Simulation summary

r2SCAN gives Cl substituting for Ru at the Σ9 (221)[1$\bar{1}$0] symmetric tilt grain boundary in CsCl-type RuAl (replacing Ru at the most open boundary site, coverage of one solute atom per 0.80 nm²) (remark: not checked against measurements) a segregation energy E$_{seg}$ (zero: solute substituting in bulk RuAl, negative: bound) of -0.60 eV.